{"formula": "baddeleyite-type HfO₂", "case": "Mg-on-Hf substitution, M_tot = 0 μ_B at q = 0, M_tot = 1 μ_B at q = -1", "xc": "DD-r2SCAN", "remark": "one charge is never the lowest (negative U); such values missed their lab check", "vertical emission energy if radiative (electron capture at charge 0) [eV]": 0.36}
{"formula": "diamond cubic Si", "case": "complex formed by the H interstitial and the O interstitial, M_tot = 0 μ_B at q = +1, M_tot = 1 μ_B at q = 0", "xc": "HISS", "remark": "one charge is never the lowest (negative U); such values missed their lab check", "vertical emission energy if radiative (electron capture at charge +1) [eV]": 0.12, "vertical photoionization energy (electron release from charge 0) [eV]": 0.35, "vertical emission energy if radiative (hole capture at charge 0) [eV]": 1.08, "vertical photoionization energy (hole release from charge +1) [eV]": 1.30}